DFT results

We ran PBEsol on a neutral P vacancy (VP) in Y8GeP3S4 in R-3m (calculated in a cell of 32 atoms) (remark: doubtful) and found that its density of states within about 0.4 eV of the Fermi level is 0.322 states/eV per atom.